orthorhombic ScAlB10N12 (space group Imm2, orthorhombic) was studied in PBE+D3(BJ), where its electron band mass equals 0.70 m_e.

Pb_Cd in hexagonal LiCdC12 (space group P6/mmm, hexagonal) (1/4 substitution) was studied in DFT (r2SCAN) (remark: doubtful: it includes the strain energy of another functional's geometry), where its substitution energy E_sub equals 1.6 eV.

the trigonal Cu2InAlO4(10-10) surface (space group P-3m1, trigonal) (8.0 Å thick film) was studied in DFT-PBEsol, where its electron affinity equals 4.4 eV.

Within DFT-PBE, the rhombohedral GaAl4P5(11-20) surface (space group R3m, rhombohedral) (3.9 Å thick film) is found to have an ionisation energy of 5.9 eV.

Ni substituting for Co in CoP3 (space group Im-3) (1 in 8) was studied in DFT-PBE, where its cell length a equals 7.731 Å, its mean dopant–neighbour distance over the 6 closest atoms equals 2.265 Å and its relative variation of the volume per atom equals 0.516 %.

Within r2SCAN+D3(BJ), neutral Se_Pt in trigonal SnPtS2Se2 (space group P3m1, trigonal) (24-atom supercell) is found to have a mean outward relaxation of the nearest neighbours around the defect of 0.140 Å and a maximum host-atom displacement Δr_max of 0.178 Å.

Ta substituting for Hf (site 1 of 2) in Hf2Si3C5 (space group Cm) (1 in 6) was studied in MACE-MPA-0 (machine-learned potential), where its substitution energy E_sub equals -0.7 eV.

the orthorhombic TiTaSi4(110) surface (space group F222, orthorhombic) (6.2 Å thick film) was studied in PET-OMAD-S (machine-learned potential), where its E_surf equals 2.6 J/m^2.

Within DFT-PBEsol, ilmenite MgSnO3 is found to have a cell length a of 5.279 Å, a unit cell dimension c of 14.10 Å, a theoretical density of 5.593 g/cm³, an average nearest-neighbor distance ⟨d_NN⟩ of 2.045 Å and a Sn–neighbour distance averaged over the 6 closest atoms of 2.090 Å. In the lab, it shows a = 5.25, c = 14.09 Å (ilmenite, X-ray diffraction).

A neutral O interstitial in Gd2O3 (space group Ia-3) (40-atom cell) was studied in DFT (r2SCAN), where its total spin moment m_s of the cell equals 110 μB and its maximum spin magnetic moment on a single atom equals 6.861 μB.

Within DFT-PBEsol, Nb_W in monoclinic TaWSi4 (space group C2/m, monoclinic) (x_Nb = 16.7%) is found to have a density of states within about 0.4 eV of the Fermi energy of 0.247 states/eV per atom.

cubic NaSc3HgAs4 (space group P-43m, cubic) was studied in PBE0, where its calculated band gap E_g equals 2.0 eV.

A (010) thin film of TiVS2 (~12 Å thick, indexed on the ordered crystal's axes, outermost Ti replaced by Hf) was studied in DFT-PBEsol, where its density of states within about 0.2 eV of the Fermi energy equals 0.674 states/eV per atom.

Within MACE-MPA-0 (machine-learned potential), Sc3S2N (space group Immm) is found to have a bulk modulus B_0 of 99 GPa.

rhombohedral MnNiTe2 (space group R-3m, rhombohedral) was studied in SevenNet-l3i5 (machine-learned potential), where its bulk modulus B_0 equals 97 GPa.

Within PBE+D3(BJ), a neutral W-on-Mo antisite (next to 5 S and 1 Se) in WMoS2Se2 (space group Cm) (24-atom cell, from the pure elements) is found to have an E_f of 0.2 eV.

the CsCl-type RbBr(110) surface (space group Pm-3m, cubic) (11.5 Å thick film) was studied in DFT-PBEsol, where its calculated band gap E_g equals 3.6 eV. In experiments on bulk RbBr (rocksalt, Fm-3m), the band gap is 7.4 eV.

Within DFT (r2SCAN), neutral V_In in monoclinic Cu2InGaO4 (space group C2/m, monoclinic) (32-atom supercell) is found to have a calculated gap between the highest occupied and lowest unoccupied levels of 0.000 eV.

Within DFT-PBEsol, the monoclinic Si2COS(010) surface (space group Cc, monoclinic) (12.3 Å thick film) is found to have an average nearest-neighbor distance ⟨d_NN⟩ of 1.772 Å, a film thickness t from the outermost nuclear positions of 11.44 Å and a shortest nearest-neighbor distance of 1.616 Å.

Within HSE06@PBE, a (110) film of HgS (about 12 Å thick) is found to have an electron affinity of 4.9 eV.

orthorhombic NbW3 (space group Cmmm, orthorhombic) was studied in DFT (r2SCAN), where its average volume per atom equals 16 Å³ per atom.

Within DFT-PBEsol, orthorhombic TiC2O6 (space group C222, orthorhombic) is found to have an electron band mass of 1.94 m_e.

In3Ga4AlN8 (space group Pm) was studied in GFN1-xTB (tight binding), where its bulk modulus B_0 equals 89 GPa.

Within MACE-MPA-0 (machine-learned potential), the orthorhombic SiSn(001) surface (space group Pmma, orthorhombic) (H-terminated 18.1 Å slab) is found to have a surface energy referenced to the bulk and molecular H2 of 0.874 J/m^2.